Simulation summary

With MEAM (force field), we obtain for Ni$_{8}$CoFe$_{2}$Mn in #25 (+1.2% uniaxial strain parallel to [010]) an atomic volume of 11.3 Å³ per atom. Calculations on ordered Hf$_{0.5}$Zr$_{0.5}$O$_{2}$ in #7 (at 12 GPa) with DFT-r2SCAN yield an atomic volume of 10.8 Å³ per atom.